La8Ga2Ge (space group C2/m)
functional: DFT (r2SCAN)
absorption cross section per unit volume of a small sphere in water from 400 to 700 nm: 15 μm²/μm³
absorption cross section per unit volume of a small sphere in water from 700 to 1350 nm: 4.2 μm²/μm³

Ti<sub>4</sub>MoFe<sub>3</sub> (space group No. 123)
functional: DFT (r2SCAN)
absorption cross section per unit volume of a small sphere in water from 400 to 700 nm: 8.2 μm²/μm³
absorption cross section per unit volume of a small sphere in water from 700 to 1350 nm: 3.6 μm²/μm³

Sr<sub>2</sub>Ag<sub>5</sub>Ga<sub>2</sub> (space group No. 123)
functional: DFT (r2SCAN)
absorption cross section per unit volume of a small sphere in water from 400 to 700 nm: 23 μm²/μm³
absorption cross section per unit volume of a small sphere in water from 700 to 1350 nm: 6.1 μm²/μm³

YNiIr<sub>2</sub>Al<sub>4</sub> (space group No. 166)
functional: DFT (r2SCAN)
absorption cross section per unit volume of a small sphere in water from 400 to 700 nm: 22 μm²/μm³
absorption cross section per unit volume of a small sphere in water from 700 to 1350 nm: 5.9 μm²/μm³

Mn<sub>4</sub>CoIrSi<sub>2</sub> (space group No. 115)
functional: DFT (r2SCAN)
absorption cross section per unit volume of a small sphere in water from 400 to 700 nm: 10 μm²/μm³
absorption cross section per unit volume of a small sphere in water from 700 to 1350 nm: 4.0 μm²/μm³

HfZrCoNi (space group No. 216)
functional: DFT (r2SCAN)
absorption cross section per unit volume of a small sphere in water from 400 to 700 nm: 15 μm²/μm³
absorption cross section per unit volume of a small sphere in water from 700 to 1350 nm: 6.7 μm²/μm³

Co<sub>3</sub>Al (space group No. 225)
functional: DFT (r2SCAN)
absorption cross section per unit volume of a small sphere in water from 400 to 700 nm: 21 μm²/μm³
absorption cross section per unit volume of a small sphere in water from 700 to 1350 nm: 4.4 μm²/μm³

BiCrS<sub>2</sub> (space group No. 166)
functional: DFT (r2SCAN)
absorption cross section per unit volume of a small sphere in water from 400 to 700 nm: 15 μm²/μm³
absorption cross section per unit volume of a small sphere in water from 700 to 1350 nm: 10 μm²/μm³

Ir<sub>2</sub>AuBe<sub>3</sub> (space group No. 123)
functional: DFT (r2SCAN)
absorption cross section per unit volume of a small sphere in water from 400 to 700 nm: 20 μm²/μm³
absorption cross section per unit volume of a small sphere in water from 700 to 1350 nm: 4.9 μm²/μm³

hcp Pt
functional: DFT (r2SCAN)
absorption cross section per unit volume of a small sphere in water from 400 to 700 nm: 13 μm²/μm³
absorption cross section per unit volume of a small sphere in water from 700 to 1350 nm: 1.8 μm²/μm³

MgRhTe (space group No. 216)
functional: DFT (r2SCAN)
absorption cross section per unit volume of a small sphere in water from 400 to 700 nm: 17 μm²/μm³
absorption cross section per unit volume of a small sphere in water from 700 to 1350 nm: 20 μm²/μm³

V<sub>2</sub>CoPd (space group No. 123)
functional: DFT (r2SCAN)
absorption cross section per unit volume of a small sphere in water from 400 to 700 nm: 10 μm²/μm³
absorption cross section per unit volume of a small sphere in water from 700 to 1350 nm: 3.5 μm²/μm³

Pr<sub>5</sub>Co<sub>2</sub>B<sub>6</sub> (space group No. 166)
functional: DFT (r2SCAN)
absorption cross section per unit volume of a small sphere in water from 400 to 700 nm: 9.9 μm²/μm³
absorption cross section per unit volume of a small sphere in water from 700 to 1350 nm: 3.2 μm²/μm³

ZrVAl<sub>6</sub> (space group No. 123)
functional: DFT (r2SCAN)
absorption cross section per unit volume of a small sphere in water from 400 to 700 nm: 8.3 μm²/μm³
absorption cross section per unit volume of a small sphere in water from 700 to 1350 nm: 3.6 μm²/μm³

BaCaB<sub>12</sub> (space group No. 225)
functional: DFT (r2SCAN)
absorption cross section per unit volume of a small sphere in water from 400 to 700 nm: 4.2 μm²/μm³
absorption cross section per unit volume of a small sphere in water from 700 to 1350 nm: 0.05 μm²/μm³

Sr4Pd3Ge (space group Pmm2)
functional: DFT (r2SCAN)
absorption cross section per unit volume of a small sphere in water from 400 to 700 nm: 24 μm²/μm³
absorption cross section per unit volume of a small sphere in water from 700 to 1350 nm: 8.4 μm²/μm³

AgPdO<sub>2</sub> (space group No. 47)
functional: DFT (r2SCAN)
absorption cross section per unit volume of a small sphere in water from 400 to 700 nm: 17 μm²/μm³
absorption cross section per unit volume of a small sphere in water from 700 to 1350 nm: 14 μm²/μm³

Mg<sub>2</sub>AgAl<sub>3</sub> (space group No. 194)
functional: DFT (r2SCAN)
absorption cross section per unit volume of a small sphere in water from 400 to 700 nm: 7.7 μm²/μm³
absorption cross section per unit volume of a small sphere in water from 700 to 1350 nm: 2.3 μm²/μm³

Pd<sub>5</sub>ZnS (space group No. 123)
functional: DFT (r2SCAN)
absorption cross section per unit volume of a small sphere in water from 400 to 700 nm: 16 μm²/μm³
absorption cross section per unit volume of a small sphere in water from 700 to 1350 nm: 2.9 μm²/μm³

nickel gold nitride Ni3AuN (space group Pmmm, No. 47)
functional: DFT (r2SCAN)
absorption cross section per unit volume of a small sphere in water from 400 to 700 nm: 17 μm²/μm³
absorption cross section per unit volume of a small sphere in water from 700 to 1350 nm: 4.7 μm²/μm³

B33 ZrAl
functional: DFT (r2SCAN)
absorption cross section per unit volume of a small sphere in water from 400 to 700 nm: 15 μm²/μm³
absorption cross section per unit volume of a small sphere in water from 700 to 1350 nm: 6.2 μm²/μm³

Ba<sub>2</sub>Pt<sub>4</sub>Sb<sub>3</sub>As (space group No. 115)
functional: DFT (r2SCAN)
absorption cross section per unit volume of a small sphere in water from 400 to 700 nm: 24 μm²/μm³
absorption cross section per unit volume of a small sphere in water from 700 to 1350 nm: 7.3 μm²/μm³

La<sub>8</sub>RhZn<sub>2</sub> (space group No. 12)
functional: DFT (r2SCAN)
absorption cross section per unit volume of a small sphere in water from 400 to 700 nm: 16 μm²/μm³
absorption cross section per unit volume of a small sphere in water from 700 to 1350 nm: 3.7 μm²/μm³

Ce-Pd-Bi compound CePd6Bi (space group P4/mmm, No. 123)
functional: DFT (r2SCAN)
absorption cross section per unit volume of a small sphere in water from 400 to 700 nm: 11 μm²/μm³
absorption cross section per unit volume of a small sphere in water from 700 to 1350 nm: 5.4 μm²/μm³